First-principles data

Within HSE06, ZnMg₃Ge₂O₈ [Cm, no. 8] (remark: doubtful: it includes the strain energy of another functional's geometry) is found to have an E_mix (ref. Mg₂GeO₄ and Zn₂GeO₄, both Cmc21) of -0.354 meV per atom.
MgZn3Ge2O8 [Cm] was studied in r2SCAN (remark: doubtful: the cell and its end members may not have kept one structure), where its E_mix (ref. Mg₂GeO₄ and Zn₂GeO₄, both Cmc21) equals 0.749 meV per atom.